Simulation summary

crystal & symmetry & case & functional & result \\
\hline
rhombohedral ScInN2 & R-3m & - & PBE & harmonic mean of the directional hole effective masses 0.418 m_e \\
monoclinic Li2CuTeS3I & Cm & (010) plane strained biaxially by +1% & PBE & harmonic mean of the directional hole effective masses 0.763 m_e; E(ε) − E(0) 0.496 meV atom⁻¹ \\
trigonal Ga2BAl3N6 & P31m & - & LDA & harmonic mean of the directional hole effective masses 0.594 m_e \\
AlBN2 & P3m1 & at 8 GPa & AM05 & harmonic mean of the directional hole effective masses 0.876 m_e \\